Simulation summary

| Formula | System | Method | Remark | Zr-91 spin-dipolar hyperfine constant A_dip (A∥ = A_iso + 2A_dip) [MHz] |
|---|---|---|---|---|
| m-zirconium oxide | vanadium dopant on a Zr site, charge -1, spin 1, about C1 symmetry, nucleus: Zr with 7 O at 2.08 to 2.27 Å, 3.42 Å from the atom with the most spin | PBEsol on HSE06 geometries | hardly checked against measurements for such a metal; the isotropic part lacks core polarization | -0.29 |